Calculated properties

1. YGaO3 [R-3], R-3 order with 71% unlike pairs: DFT (r2SCAN) energy relative to the R32 order with 71% unlike pairs -52.17 meV/atom
2. rhombohedral gallium aluminum oxide (GaAlO₃) [No. 161]: MACE-MPA-0+D3(BJ) (machine-learned potential) energy relative to the R32 order with 71% unlike pairs -7.959 meV/atom